Simulation summary

With DFT (LDA), we obtain for TiO2:Ge (rutile, 4 Ge_Ti in 8 f.u.) (one quasi-random cell, stress-free) (remark: not checked against measurements) an energy with respect to 0.5 rutile TiO2 + 0.5 rutile GeO2 of 68.6 meV per formula unit.